Simulation summary

Q: What does r2SCAN+rVV10 give for Bi3 In1 Te6 [P3m1]?
A: The total magnetic moment per atom is 0.00 Bohr magnetons per atom.

Task: estimate the DFT (r2SCAN) result for Fe1 Ga2 Sn1 [P4/mmm].
Answer: average volume per atom 18.2 Å³/atom